| Formula | Symmetry | Theory | Result |
|---|---|---|---|
| C$_7$H$_8$N$_2$O$_3$ | Pnma | r2SCAN+rVV10 | nearest-neighbour bond length d(H–N) 1.01 angstrom; nearest-neighbour bond length d(C–H) 1.08 angstrom; nearest-neighbour bond length d(O–N) 1.24 angstrom; nearest-neighbour bond length d(C–N) 1.34 angstrom; nearest-neighbour bond length d(C–O) 1.36 angstrom |
| Nd3Ti3O8Se2 | P21/m | r2SCAN+U | Se 4p PDOS per atom integrated over occupied states 4.7; band center ε_4p − E$_{VBM}$ of occupied Se states -2.45 eV |
| Sc-Co-Ni-Ga compound Sc$_4$Co$_2$NiGa | R-3m | r²SCAN | ε$_2$^inter(3 eV) 13; ε$_2$^inter(5 eV) 9.3 |
| AgO$_8$P$_2$Pd$_2$ | Fddd | r²SCAN | local magnetic moment on Ag 0.31 Bohr magnetons; local magnetic moment on Pd 0.16 Bohr magnetons |